DFT results

Formula  Symmetry  Case  observed  Method  Remark  Result
HfNbSi2C4  P3m1  +1.5% uniaxial strain along [0001]  -  r²SCAN  -  DOS near EF (about ±0.4 eV) 0.252 states/eV per atom
SnFeGe  No. 46  ferromagnetic order  -  PBEsol  -  DOS near EF (about ±0.4 eV) 0.575 states/eV per atom; spin polarisation in the vicinity of the Fermi level -25.69 %; maximum atom-resolved spin moment 1.486 μB
NbW3Se4Te4  No. 6  applied [010]–[100] shear of +3%  -  r2SCAN+rVV10  doubtful  DOS near EF (about ±0.4 eV) 0.297 states/eV per atom
TaMo3S8  No. 44  uniaxially strained by +1% along [001], zero transverse strain  -  PBE+D3(BJ)  doubtful  DOS near EF (about ±0.4 eV) 0.227 states/eV per atom
Pb2SnNb3O9  No. 164  -  -  r²SCAN  -  DOS near EF (about ±0.4 eV) 0.360 states/eV per atom
Ta4WZr2C7  Cm  -  -  r2SCAN+rVV10  -  DOS near EF (about ±0.4 eV) 0.267 states/eV per atom
ZrTa7C8  No. 10  -  -  optB88-vdW  -  DOS near EF (about ±0.4 eV) 0.318 states/eV per atom
monoclinic Nb6C5  -  ε_biax = +2.4% in the (001) plane  -  PBEsol  -  DOS near EF (about ±0.4 eV) 0.356 states/eV per atom; strain energy 19.60 meV/atom; average in-plane stress (tensile positive) 11.06 GPa
PdNiGe2  No. 14  +3% (001) biaxial strain, out-of-plane dimension fixed  -  PBEsol  -  DOS near EF (about ±0.4 eV) 0.376 states/eV per atom
InBiSe  No. 156  -  -  LDA  -  DOS near EF (about ±0.4 eV) 0.549 states/eV per atom
Hf2NbTi3C6  No. 12  ε_biax = -2.4% in the (001) plane  -  PBE  -  DOS near EF (about ±0.4 eV) 0.209 states/eV per atom; strain energy 26.32 meV/atom; average in-plane stress (tensile positive) -15.87 GPa
Bi2Se  No. 164  under uniaxial strain of +1.2% in the [11-20] direction  -  PBE+D3  doubtful  DOS near EF (about ±0.4 eV) 0.508 states/eV per atom; strain energy 0.793 meV/atom
Hf3AlC2 MAX phase  -  -  -  PBEsol  -  DOS near EF (about ±0.4 eV) 0.253 states/eV per atom; isotropic shear modulus μ (Hill approximation) 127.0 GPa; Hill Young's modulus EH 302.8 GPa; elastic constant C11 356.9 GPa; elastic constant C12 80.29 GPa; elastic constant C13 77.93 GPa
Te (tellurium)  No. 12  -  Te (P3121): Young's modulus = 41 GPa, longitudinal speed of sound = 2610 m/s; Te (hexagonal, P3121): Poisson's ratio = 0.33; Te (trigonal, P3121): shear modulus = 16 GPa  LDA  -  DOS near EF (about ±0.4 eV) 0.540 states/eV per atom; isotropic shear modulus μ (Hill approximation) 10.99 GPa; Hill Young's modulus EH 31.03 GPa; E − E(P3121) 14.04 meV/atom; Poisson's ratio (Voigt–Reuss–Hill average) 0.412; aggregate compressional wave velocity VP 3.295 km/s
Ru7B3  P63mc  +2% biaxial strain in the (10-10) plane  -  LDA  -  DOS near EF (about ±0.4 eV) 0.907 states/eV per atom
Sn2WMoS8  No. 25  -  -  PBEsol  -  DOS near EF (about ±0.4 eV) 0.327 states/eV per atom